Calculated properties

Task: estimate the transition-state theory on ωB97M-V//r2SCAN+rVV10 result for the reaction [CHO2]* + MoO2Cl2 → Cl* + [CHO2]MoO2Cl at a full inhibitor layer of HCOOH (bound by HCOOH + OH* → CHO2* + H2O; 4.1 per nm²) on amorphous SiO2 with 4.1 OH per nm² (1.45 nm² cell, gas at 10 Pa) (remark: not checked against measurements; an unconfirmed saddle; one patch of a glass that a learned potential made; the slab has a lower form; with estimated vibrations).
Answer: log10 of the net rate per site in s⁻¹, ignoring competing reactions (250 °C) -9.7, log10 of the net rate per site in s⁻¹, ignoring competing reactions (400 °C) -7.6 and log10 of the net rate per site in s⁻¹, ignoring competing reactions (550 °C) -6.2